Simulation summary

r2SCAN meta-GGA run on Ag2Mn2NiS6 in C2/m finished: first-neighbor distance r(Mn–S) = 2.30 Å, first-neighbor distance r(Ag–S) = 2.37 Å, first-neighbor distance r(Ni–S) = 2.37 Å